DFT results

Calculations on SrZn2Al5 (Immm) with vdW-DF3-opt2 (remark: doubtful: it includes the strain energy of another functional's geometry) yield an E_form of -0.18 eV/atom.
With rVV10, we obtain for ordered In0.25Al0.625Ga0.125Te0.5S0.5 (#8) an E_form of -0.54 eV/atom.
With vdW-DF-C09, we obtain for Ba3PbO4 (#38) (remark: doubtful: it includes the strain energy of another functional's geometry) an E_form of -2.53 eV/atom.
With GAM, we obtain for VMo2 (#63) (remark: doubtful: it includes the strain energy of another functional's geometry) an E_form of -0.09 eV/atom.
Calculations on Rb2MgCl2Br2 (#139) with PBEsol yield an E_form of -1.91 eV/atom.
With vdW-DF-cx, we obtain for Pb7GaSn (#149) (remark: doubtful: it includes the strain energy of another functional's geometry) an E_form of 0.00 eV/atom.
Calculations on Zr6CN5 (#12) with LDA (remark: doubtful: it includes the strain energy of another functional's geometry) yield an E_form of -2.00 eV/atom.
With PBEsol+D3, we obtain for ordered In0.4Ga0.6Sb (#119) (remark: doubtful: it includes the strain energy of another functional's geometry) an E_form of -0.09 eV/atom.
With r2SCAN+SOC, we obtain for MoPAs (C2/m) (remark: doubtful: it includes the strain energy of another functional's geometry) an E_form of -0.40 eV/atom.
With r2SCAN, we obtain for MgZr3N4 (#139) an E_form of -1.80 eV/atom.
Calculations on Co3Si3Ge (#8) with r2SCAN yield an E_form of -0.17 eV/atom.
Calculations on Heusler V3Al with PBEsol yield an E_form of -0.09 eV/atom.
With AM05, we obtain for Rh5Cu (#12) (remark: doubtful: it includes the strain energy of another functional's geometry) an E_form of 0.08 eV/atom.
With TM, we obtain for WMo2ReSe8 (Pm) (remark: doubtful: it includes the strain energy of another functional's geometry) an E_form of -0.54 eV/atom.
Calculations on BaSr3O3 (R3m) with N12 yield an E_form of -2.04 eV/atom.
With rVV10, we obtain for a 2D form of ordered Sn0.6Ge0.4SSe (#8) (1 layer thick) an E_form of -0.19 eV/atom.
With HSE06, we obtain for ordered ScBiTe0.75Se0.25 (#107) (remark: doubtful: it includes the strain energy of another functional's geometry) an E_form of -0.89 eV/atom.
With HSE06, we obtain for ordered CaHf0.5Zr1.5Ir2 (#21) (remark: doubtful: it includes the strain energy of another functional's geometry) an E_form of -0.82 eV/atom.
Calculations on ordered Ba0.75Sr0.25O2 (#71) with PBEsol+D3 (remark: doubtful: it includes the strain energy of another functional's geometry) yield an E_form of -2.14 eV/atom.
Calculations on a sheet of WMoSe2Te2 (C2/m) (1 layer) with rev-vdW-DF2 yield an E_form of -0.28 eV/atom.
Calculations on TaIrCu3Ni (#160) with HSE06 yield an E_form of -0.13 eV/atom.
Calculations on Nb2WSi4Ge2 (C2) with AM05 (remark: doubtful: it includes the strain energy of another functional's geometry) yield an E_form of -0.50 eV/atom.
Calculations on TiNb2Sn (F-43m) with r2SCAN yield an E_form of -0.20 eV/atom.
Calculations on a sheet of SnPt2O6 (C2/m) (1 layer) with r2SCAN+D3(BJ) yield an E_form of -0.87 eV/atom.